Computed values

r²SCAN molecular dynamics gives one impact of a neutral 50 eV Ar atom on β-Si3N4(0001) with 6.0 NH2 and 6.0 NH per nm², after adding 2.7 HCl per nm² (incident along the normal, on a line that passes 1.67 Å from Cl 1.9 Å above the top and 1.51 Å from H 0.5 Å above the top, slab at 0 K, depths below the host's highest atom, negative above it) (remark: one trajectory, not a mean) a projectile–nearest-atom separation at 26.7 fs of 2.05 Å, a projectile–nearest-atom separation at 31.2 fs of 1.98 Å, a projectile–nearest-atom separation at 42.1 fs of 1.75 Å, a projectile–nearest-atom separation at 62.7 fs of 1.84 Å, a projectile–nearest-atom separation at 146.9 fs of 2.41 Å and a projectile–nearest-atom separation at 268.5 fs of 2.37 Å.

r²SCAN molecular dynamics gives one impact of a neutral 50 eV Xe atom on fluorinated monoclinic HfO2(-111), with 18.3 F per nm² (incident along the normal, on a line that passes 1.14 Å from F 1.0 Å above the top and 1.30 Å from Hf 0.5 Å below the top, slab at 0 K, depths below the host's highest atom, negative above it) (remark: one trajectory, not a mean) a projectile–nearest-atom separation at 1.3 fs of 3.60 Å, a projectile–nearest-atom separation at 8.9 fs of 2.99 Å, a projectile–nearest-atom separation at 16.5 fs of 2.42 Å, a projectile–nearest-atom separation at 24.3 fs of 2.00 Å, a projectile–nearest-atom separation at 32.6 fs of 2.00 Å and a projectile–nearest-atom separation at 41.6 fs of 2.15 Å.

r²SCAN molecular dynamics gives one impact of a neutral 25 eV Ne atom on Si(100)-(2×1), with one Br on each dimer atom (incident along the normal, aimed at a point 0.1 Å from the highest Si atom, on a line that passes 0.77 Å from Br 2.1 Å above the top and 0.10 Å from Si at the top, slab at 0 K, depths below the host's highest atom, negative above it) (remark: one trajectory, not a mean) a projectile–nearest-atom separation at 27.1 fs of 2.19 Å, a projectile–nearest-atom separation at 33.1 fs of 1.66 Å, a projectile–nearest-atom separation at 42.5 fs of 1.90 Å, a projectile–nearest-atom separation at 49.8 fs of 2.69 Å, a projectile–nearest-atom separation at 63.7 fs of 3.52 Å and a projectile–nearest-atom separation at 70.6 fs of 3.76 Å.

r²SCAN molecular dynamics gives one impact of a neutral 50 eV Ar atom on bare Si0.5Ge0.5(100), with buckled dimers (p(2×2)) (incident along the normal, on a line that passes 0.80 Å from Ge at the top and 1.81 Å from Ge 1.5 Å below the top, slab at 0 K, depths below the host's highest atom, negative above it) (remark: one trajectory, not a mean) a projectile–nearest-atom separation at 0.8 fs of 3.85 Å, a projectile–nearest-atom separation at 5 fs of 3.22 Å, a projectile–nearest-atom separation at 9.2 fs of 2.60 Å, a projectile–nearest-atom separation at 13.5 fs of 2.00 Å, a projectile–nearest-atom separation at 18 fs of 1.50 Å and a projectile–nearest-atom separation at 20.2 fs of 1.40 Å.

r²SCAN molecular dynamics gives one impact of a neutral 25 eV Ar atom on initially bare W(110), after adding 14.2 O per nm² (incident along the normal, aimed at a point 0.1 Å from the highest W atom, on a line that passes 1.59 Å from O 1.2 Å above the top and 1.61 Å from O 1.2 Å above the top, slab at 0 K, depths below the host's highest atom, negative above it) (remark: one trajectory, not a mean) a projectile–nearest-atom separation at 44.3 fs of 2.49 Å, a projectile–nearest-atom separation at 54.9 fs of 2.69 Å, a projectile–nearest-atom separation at 65.2 fs of 2.97 Å and a projectile–nearest-atom separation at 75.4 fs of 3.49 Å.

r²SCAN molecular dynamics gives one impact of a neutral 25 eV Ar atom on a-SiO2 bearing 4.1 Si–CH3 groups per nm² (normally incident, straight-line path 0.98 Å from one H at a height of 1.2 Å above the top and 1.54 Å from a second H at a height of 1.4 Å above the top, T_s = 0 K, depth positive into the host from its highest atom, negative above) (remark: one trajectory, not a mean; a learned potential made the glass) a projectile–nearest-atom separation at 1.2 fs of 2.96 Å, a projectile–nearest-atom separation at 7.1 fs of 2.36 Å, a projectile–nearest-atom separation at 13.1 fs of 1.90 Å, a projectile–nearest-atom separation at 19.4 fs of 1.85 Å, a projectile–nearest-atom separation at 26.3 fs of 1.98 Å and a projectile–nearest-atom separation at 34.9 fs of 1.81 Å.